First-principles data

r2SCAN run on Ca5Al2P6 (Pbam) finished: mean on-site interatomic force constant (IFC) for Ca = 84 N/m, mean on-site interatomic force constant (IFC) for Al = 148 N/m, mean on-site interatomic force constant (IFC) for P = 125 N/m
r2SCAN run on Zn2CuSr2P3 (P6_3/mmc, #194) finished: 1D u_rms(Sr) at 0 K = 0.041 angstrom, 1D u_rms(Cu) at 0 K = 0.045 angstrom, 1D u_rms(Zn) at 0 K = 0.047 angstrom, 1D u_rms(P) at 0 K = 0.050 angstrom
r2SCAN run on YCuS2 (Pnma), at 300 K finished: κL along a in a single 100 nm grain = 1.1 W/(m·K), lattice thermal conductivity along the b axis within a single 100 nm grain = 1.6 W/(m·K), phonon thermal conductivity in the c direction inside one 100 nm grain = 1.1 W/(m·K)
r²SCAN+U and HSE06 run on Sr2FeTaO6 (P21/c) finished: maximum polar LO phonon wavenumber = 755 1/cm
r2SCAN run on TiCaSi2O7 (C2, #5) finished: maximum e33 over all directions = 1.65 C/m2, longitudinal piezoelectric d constant maximised over direction = 12.7 pC/N, largest piezoelectric shear constant d = 38.6 pC/N, hydrostatic piezoelectric strain coefficient (magnitude) = 2.4 pC/N, largest longitudinal piezoelectric voltage constant = 75.5 mV m/N, highest thickness coupling coefficient k_t² = 8.7 %
r²SCAN+rVV10 run on CmHBr2 (P6_3/mmc, #194) finished: Cm-projected mean phonon frequency = 96 1/cm, centroid of the H-projected phonon DOS = 1025 1/cm, centroid of the Br-projected phonon DOS = 119 1/cm
PBEsol on HSE06 bands run on chalcopyrite MgSiP2 (I-42d), electrons finished: ħω_max = 64 meV
r²SCAN+U run on MnGe2O6 (P4_2/mnm, #136) finished: dNN(Ge–O) = 1.87 angstrom, dNN(Mn–O) = 1.89 angstrom
r2SCAN run on Cd4Be3Si3O12Te (P-43n) finished: maximum polar LO phonon wavenumber = 1005 1/cm
r²SCAN+SOC run on SnAuTm (F-43m, #216), n-type conduction (remark: The undoped crystal's own electrons and holes change the coefficient by 10 μV/K or more up to 10²⁰ per cm³ at 300 K, up to 10²⁰ at 600 K and up to 10²⁰ at 900 K, and the second set's often at heavier doping and lower temperature too. Those values hang on the overlap, and on giving electrons and holes the same relaxation time. r2SCAN can close a real gap. In the DFT code and without spin-orbit coupling, HSE06 gives these bands a gap of 0.19 eV) finished: thermoelectric power (TEP) at 300 K with doping of 1e+18 per cubic centimetre = -37 μV/K, thermoelectric power (TEP) at 300 K with doping of 1e+19 per cubic centimetre = -45 μV/K, thermoelectric power (TEP) at 300 K with doping of 1e+20 per cubic centimetre = -88 μV/K, thermoelectric power (TEP) at 300 K with doping of 1e+21 per cubic centimetre = -35 μV/K
r²SCAN+U+rVV10 run on TiAl2Br8 (Pnnm, #58) finished: Br rms displacement from equilibrium along a, ⟨u_a²⟩^(1/2), at 298 K = 0.152 angstrom, b-axis RMS displacement of Br at 298 K = 0.164 angstrom, root mean square atomic displacement (Br, ∥ c, 298 K) = 0.187 angstrom
PBEsol+U run on Cu3O5B (P2_1/c, #14) finished: electronic dielectric constant = 10.2, lattice contribution to the static dielectric constant = 3.49, optical refractive index = 3.19, linear birefringence = 1.423, below-bandgap Fresnel reflectance = 0.273, electronic polarisability = 16.2 Å³ per formula unit
r2SCAN run on Ga2Mg5Ca (Immm, #71) finished: ρ(300 K) = 15.0 micro-ohm cm
r2SCAN run on TaAs (I4_1md, #109) finished: mean linear expansion coefficient α at 1000 K = 6.5 ppm/°C, mean linear expansion coefficient α at 1300 K = 6.6 ppm/°C
r2SCAN run on chalcopyrite CuAlSe2 (I-42d), at 300 K finished: κph = 5.7 W/(m·K), kL (no isotope scattering) = 5.8 W/(m·K), phonon thermal conductivity κph in grains of size 100 nm = 2.5 W/(m·K), thermal diffusivity of the lattice = 3.3 mm²/s, isochoric heat capacity per unit volume = 1.76 MJ/(m³ K), anharmonic phonon linewidth as a percentage of phonon frequency (weighted by heat capacity) = 1.7
HSE06+SOC run on GaSrSbO (P6_3mc, #186) finished: intrinsic S at 900 K = -53 μV/K
r2SCAN run on BiAgSr2O6 (P2_1/c, #14), temp. 300 K finished: wavenumber below which vibrational modes carry 50% of the heat current = 43 1/cm, wavenumber below which vibrational modes carry 90% of the heat current = 123 1/cm
r²SCAN and HSE06 run on BiGdO3 (Cm, #8) (remark: signs depend on the cell's orientation) finished: piezoelectric strain coefficient d31 = -11.6 pC/N, piezoelectric strain coefficient d32 = -9.8 pC/N, piezoelectric strain coefficient d33 = 21.8 pC/N, piezoelectric strain coefficient d35 = -15.1 pC/N
r²SCAN+SOC run on zircon-type SmAsO4, n-type conduction finished: thermoelectric power (TEP) at 300 K with doping of 1e+18 per cubic centimetre = -396 μV/K, thermoelectric power (TEP) at 300 K with doping of 1e+19 per cubic centimetre = -206 μV/K, thermoelectric power (TEP) at 300 K with doping of 1e+20 per cubic centimetre = -66 μV/K
r2SCAN run on Ru3TbB2 (P6/mmm, #191) finished: superconducting gap Δ neglecting 4f magnetic moments = 0.50 meV, relative spread of the superconducting gap, neglecting 4f magnetic moments = 110 %, London penetration depth λL without 4f magnetic moments = 56 nm, coherence length ξ neglecting 4f moments = 110 nm, Sommerfeld constant γ including the electron-phonon factor (1 + λ) = 14 mJ/(K² mol of formula units), density of states at the Fermi level for both spins = 0.58 per eV per atom
r2SCAN run on PdPrP (P6_3/mmc, #194) finished: mean atomic volume = 20.6 Å^3/atom
r²SCAN+U run on MoSc3O7 (C222_1, #20) (remark: has imaginary modes; without LO-TO splitting) finished: highest-frequency Γ mode without LO–TO splitting = 884 1/cm
r2SCAN run on BaAl2P4O14 (P-1, #2) finished: centroid of the Ba-projected phonon DOS = 92 1/cm, centroid of the Al-projected phonon DOS = 413 1/cm, centroid of the P-projected phonon DOS = 661 1/cm, centroid of the O-projected phonon DOS = 549 1/cm
r2SCAN run on Cs2HAsO4·2H2O (P2_1/c, #14) finished: maximum phonon frequency = 3425 1/cm, highest long-wavelength LO phonon frequency ωLO = 3425 1/cm, average phonon frequency = 794 1/cm, Debye temperature from the mean phonon frequency = 1524 K, maximum phonon gap = 996 1/cm, zero-point energy (ZPE) = 147.7 meV/atom
r²SCAN+SOC run on InIr2Nb2Sb (I-42d, #122), p-type conduction (remark: The undoped crystal's own electrons and holes change the coefficient by 10 μV/K or more up to 10¹⁸ per cm³ at 600 K and up to 10¹⁹ at 900 K, and the second set's often at heavier doping and lower temperature too. Those values, of which some even have their sign reversed, hang on the gap, and on giving electrons and holes the same relaxation time. HSE06 gives these bands a gap of 1.00 eV) finished: thermoelectric power (TEP) at 300 K with doping of 1e+18 per cubic centimetre = 450 μV/K, thermoelectric power (TEP) at 300 K with doping of 1e+19 per cubic centimetre = 256 μV/K, thermoelectric power (TEP) at 300 K with doping of 1e+20 per cubic centimetre = 97 μV/K, thermoelectric power (TEP) at 300 K with doping of 1e+21 per cubic centimetre = 56 μV/K
r2SCAN run on Al2Ca2SiO7 (P2_1, #4), temp. 300 K finished: cubic anharmonic force as a percentage of the harmonic force at classical thermal displacements = 14, Γ_4ph as a percentage of Γ_total for heat-carrying phonons = 19, Wigner coherence term as a percentage of total κL = 37
HSE06 run on VRbOF3 (Pbam, #55) finished: electronic dielectric constant = 2.29, optical refractive index = 1.51, linear birefringence = 0.040, below-bandgap Fresnel reflectance = 0.042, electronic polarisability = 6.92 Å³ per formula unit
HSE06+SOC run on Ga2SrSiO6 (C2/c, #15), n-type conduction finished: maximum S²σ/τ at 300 K = 2.7 ×10¹⁰ W/(m K² s), maximum S²σ/τ at 600 K = 7.6 ×10¹⁰ W/(m K² s), maximum S²σ/τ at 900 K = 14 ×10¹⁰ W/(m K² s)
HSE06+SOC run on ordered Ba0.5Sr0.5Nb2O6 (P4/mmm, #123), n-type conduction finished: maximum S²σ/τ at 300 K = 22 ×10¹⁰ W/(m K² s), maximum S²σ/τ at 600 K = 63 ×10¹⁰ W/(m K² s), maximum S²σ/τ at 900 K = 100 ×10¹⁰ W/(m K² s)
r²SCAN+rVV10 run on CrAsSe4 (C2/m, #12), temp. 600 K (remark: metallic, and in good metals electrons carry most of the heat; the lattice part leaves out scattering by electrons, so may be too high) finished: κL along a in a single 100 nm grain = 1.1 W/(m·K), lattice thermal conductivity along the b axis within a single 100 nm grain = 3.1 W/(m·K), phonon thermal conductivity in the c direction inside one 100 nm grain = 3.8 W/(m·K)
r²SCAN+U run on MnNiCa2O6 (P312, #149), temp. 300 K finished: median free path of the heat carriers = 49 nm, thermal-conductivity-weighted median phonon group velocity = 4.8 km s⁻¹, median phonon lifetime (heat-carrying modes) = 7.9 ps
r²SCAN+rVV10 and r²SCAN run on Ga2SnTe (I-42d) finished: maximum e33 over all directions = 0.43 C/m2, longitudinal piezoelectric d constant maximised over direction = 6.2 pC/N, largest piezoelectric shear constant d = 10.9 pC/N, hydrostatic piezoelectric strain coefficient (magnitude) = 0.0 pC/N, largest longitudinal piezoelectric voltage constant = 36.6 mV m/N, highest thickness coupling coefficient k_t² = 1.2 %